Calculated properties

monoclinic BiGa₃InKNa₃Sb₁₅ (Pm) by r2SCAN+rVV10 => r2SCAN phonon thermal conductivity in the a direction at 300 K from Boltzmann transport theory 0.35 W/m-K, κ_L along b at 300 K (r2SCAN, phonon BTE) 1.28 W/m-K, lattice thermal conductivity along the c axis at 300 K (BTE, r2SCAN) 0.37 W/m-K, phonon MFP at 50% of cumulative κ_L at 300 K from the Boltzmann transport equation with r2SCAN 10.0 nm, directionally averaged lattice thermal conductivity κ_l at 300 K for a monoisotopic composition (Peierls–Boltzmann equation, r2SCAN) 0.67 W/m-K, τ_4ph⁻¹/τ_tot⁻¹ for heat-carrying modes (r2SCAN-BTE, T = 300 K) 19.0 %
hexagonal B₁₂CrRu₅ (P-62m) by r²SCAN => bulk modulus B_0 311 GPa
Cl₆Cs₂NaSb double perovskite (Fm-3m) by rev-vdW-DF2 => E_form -1.74 eV per atom
Ru4Os5Ga3Al3Si9 (P-1) by r²SCAN => mean atomic volume 14.1 Å³ per atom
rhombohedral BDyO₃ (R-3c) by r²SCAN => E_form -3.36 eV per atom
hexagonal BeGe₄O₉ (P6₃) by HSE06 => net magnetization 0.00 μB/atom
rhombohedral BrCuSeZn (R3m) by rev-vdW-DF2 => net magnetization 0.00 μB/atom
BaCaAu4 (P6/mmm) by the Boltzmann equation for a metal (r2SCAN, scaled by Ziman's formula, with PBEsol's spin-orbit correction) => phonon contribution to the resistivity at 77 K from Ziman's formula with the r2SCAN functional and any spin-orbit coupling (SOC) correction 5.36 uOhm cm
rhombohedral Cu₃Y₂Zn₁₄ (R-3m), (11-20) facet by r²SCAN => γ_surf 1.36 J m⁻²
orthorhombic O₃Ti₂ (Fddd) by r2SCAN+U with independent particles and r2SCAN+U's gap, at long wavelengths => long-wavelength birefringence in the independent-particle approximation 0.571, n(0) (IPA) 3.76
rhombohedral Ni₅O₁₂Pd₃ (R3), gap: HSE06, wavelength: 328, period: 90, width: 27, height: 135 by r2SCAN+U with the gap of HSE06, with independent particles => 328 nm refractive index (RI) of the film 3.32, optical constant k of the film at 328 nm 1.89
K3NaSn4S6 (Cm) by r2SCAN+rVV10 => calculated band-gap energy 1.76 eV
hexagonal B₆YZr₂ (P6/mmm), (30-32) facet by r²SCAN => workfunction 3.44 eV
monoclinic AlF₂H (C2/c) by r²SCAN => net magnetization 0.00 μB/atom
hexagonal HfSc₂Ti₆ (P6/mmm) by r²SCAN => v_F (rms) 2.76 10⁵ m/s, plasma frequency ω_p along a 2.28 eV, b-axis plasma frequency 2.28 eV, intraband plasma frequency for c-axis polarisation 3.18 eV
trigonal F₆Ni₂Pb (P-31m) by r2SCAN+U => E_form -2.39 eV per atom
trigonal Ge₃In₂S₂Si (P3m1), (10-11) facet by r2SCAN+rVV10 (remark: may be polar) => γ_surf 1.04 J m⁻²
tetragonal AlGaIn₂P₄ (I-42m) by r²SCAN => shear modulus 43 GPa, Young's modulus E 108 GPa
vacancy-ordered double perovskite Cs2SnCl6 (Fm-3m) by r²SCAN => shear modulus 7 GPa, Young's modulus E 17 GPa
orthorhombic SiTe₃Tl₂ (Pnma) by r2SCAN+rVV10 => mean atomic volume 33.1 Å³ per atom
monoclinic O₅Sb₂Si (C2/c) by r2SCAN+rVV10 => mean atomic volume 13.7 Å³ per atom
Rh2O3(II)-type Fe₂O₃ by r2SCAN+U => maximum on-site magnetic moment 3.90 Bohr magnetons, saturation magnetisation μ_0M_s 0.00 T, lowest energy among non-FM spin configurations, referenced to FM -215 meV per magnetic atom; vs observed: Fe2O3 (α, R-3c): ordered moment = 4.9 μB (for Fe, 4.2 K); Fe2O3 (γ, inverse spinel, Fd-3m): saturation magnetisation = 0.519 T
TaRu (P4/mmm) by r²SCAN => shear modulus 80 GPa, Young's modulus E 218 GPa; vs observed: Young's modulus = 250 GPa (L1_0)
tetragonal B₂Fe₂W (P4₂/mnm) by r²SCAN (remark: the magnetic order is undecided) => maximum on-site magnetic moment 2.36 Bohr magnetons, saturation magnetisation μ_0M_s 0.57 T, absolute value of the spin polarization at E_F 19 %, lowest energy among non-FM spin configurations, referenced to FM -49 meV per magnetic atom
orthorhombic ordered In₀.₄Al₀.₆As (Imm2) by r2SCANh => net magnetization 0.00 μB/atom
cubic BeCu (P2₁3), spin-orbit: if heavy by anisotropic Eliashberg theory in r2SCAN => T_c (anisotropic Eliashberg, r2SCAN, any SOC correction included) 6.4 K
monoclinic Hf₁₈Li₅MgN₂₄ (Cm), (010) facet by r²SCAN => γ_surf 1.45 J m⁻²
TlF (Cmcm) by rev-vdW-DF2 => net magnetization 0.00 μB/atom
HgMoAsPSe2 (P3m1) by r2SCAN+rVV10 => E_form -0.34 eV per atom
tetragonal Al₂CaZn₉ (I4₁/amd) by r²SCAN => net magnetization 0.00 μB/atom
monoclinic CeCuS₂ (P2₁/c) by HSE06 => calculated smallest valence-to-conduction band separation at the same k-point 2.09 eV
orthorhombic F₅RbTi (Imma) by r²SCAN => D_calc 3.11 g/cc, decomposition energy (negative if stable) 29 meV atom⁻¹, cohesive energy of the solid 4.97 eV per atom